Computed values

r2SCAN+rVV10 gives the random-alloy phase of GaInSb (Ga fraction 0.244) (F-43m) a ΔH_mix of 9.4 meV/atom, a regular-solution interaction parameter of 0.102 eV per shared site, a crystal density of 5.67 g/cm³ and a volume in excess of the Vegard's law prediction of 0.0 %.
DFT (r2SCAN) gives the random-alloy phase of MnCo0.5Ni0.5Si (Pnma) a ΔH_mix of 12.2 meV/atom, a regular-solution interaction parameter of 0.146 eV per shared site, a net spin moment ms of 1.15 μB/atom, a crystal density of 6.58 g/cm³ and a volume in excess of the Vegard's law prediction of -0.4 %.
DFT (r2SCAN) predicts that the random-alloy phase of BaSn0.7Zr0.3(PO4)2 (C2/m) has a ΔH_mix of 1.3 meV/atom, a regular-solution interaction parameter of 0.073 eV per shared site, a crystal density of 4.20 g/cm³ and a volume in excess of the Vegard's law prediction of -0.1 %.
r2SCAN+rVV10 gives the random-alloy phase of HgSTe (Te fraction 0.881) (P3_221) a ΔH_mix of 10.8 meV/atom, a regular-solution interaction parameter of 0.205 eV per shared site, a crystal density of 8.73 g/cm³ and a volume in excess of the Vegard's law prediction of 0.7 %.
r2SCAN+U predicts that a random alloy of Ca0.5La0.5VO3 (Pnma) has a ΔH_mix of -10.0 meV/atom, a regular-solution interaction parameter of -0.199 eV per shared site, a net spin moment ms of 0.00 μB/atom, a crystal density of 5.45 g/cm³ and a volume in excess of the Vegard's law prediction of 0.3 %.
DFT (r2SCAN) gives a random alloy of Sc0.75Bi0.25VO4 (I41/amd) a ΔH_mix of 13.1 meV/atom, a regular-solution interaction parameter of 0.418 eV per shared site, a crystal density of 4.50 g/cm³ and a volume in excess of the Vegard's law prediction of 0.2 %.
r2SCAN+rVV10 gives the random-alloy phase of Ge0.75Pb0.25Se (Pnma) a ΔH_mix of 17.0 meV/atom, a regular-solution interaction parameter of 0.182 eV per shared site, a crystal density of 6.11 g/cm³ and a volume in excess of the Vegard's law prediction of 0.9 %.
DFT (r2SCAN) predicts that the random-alloy phase of Pd3Si0.75P0.25 (Pnma) has a ΔH_mix of -0.9 meV/atom, a regular-solution interaction parameter of -0.020 eV per shared site, a crystal density of 9.93 g/cm³ and a volume in excess of the Vegard's law prediction of 0.1 %.